DFT results

LaYZr2O7 (Imma) was studied in r2SCAN, where its elastic constant C11 equals 308 GPa, its elastic constant C12 equals 113 GPa, its elastic constant C13 equals 111 GPa, its elastic constant C22 equals 283 GPa, its elastic constant C23 equals 109 GPa and its elastic constant C33 equals 299 GPa.
Within r2SCAN, LiLuW2O8 (P2/c) is found to have an elastic constant C46 of 14.9 GPa.